According to r²SCAN-D4//ωB97X-D3(BJ), the gas-phase ion-pair formation e⁻ + CrCp(NH2) → Cr(NH2)⁺ + Cp⁻ + e⁻ (remark: not checked against measurements) has a thermochemical threshold energy at 0 K of 8.64 eV.
At the CCSD(T)//ωB97X-D3(BJ) level, F⁺ fragment ion production via e⁻ + TaF5(PH3) → TaF4(PH3) + F⁺ + 2e⁻ in the gas phase (remark: not checked against measurements) shows a thermochemical threshold energy at 0 K of 23.55 eV.
According to PBE0-D3(BJ)//ωB97X-D3(BJ), the gas-phase ion-pair formation e⁻ + CoF(iPr-amd) → Co(iPr-amd)⁺ + F⁻ + e⁻ (iPr-amd: N,N'-diisopropylacetamidinato) (remark: not checked against measurements) has a thermochemical threshold energy at 0 K of 8.06 eV.
At the ωB97M-V//ωB97X-D3(BJ) level, the gas-phase dissociative ionization e⁻ + SnCl3(SMe) → SnCl3 + SMe⁺ (rearranged) + 2 e⁻ (remark: not checked against measurements) shows a thermochemical threshold energy at 0 K of 10.59 eV.